Calculations on CsInW₂O₈ [P3̄m1, No. 164] ((101̄0) in-plane biaxial strain of -2%) with DFT-PBEsol yield an E_strained − E_unstrained of 2.450 meV atom⁻¹ and a half-trace of the in-plane stress tensor (compression negative) of -0.999 GPa.
With evGW@r2SCAN, we obtain for MgZn₃S₃Te [P3m1, No. 156] (at the lattice parameters of CdZn₃S₃Te) a calculated energy band gap of 1.7 eV.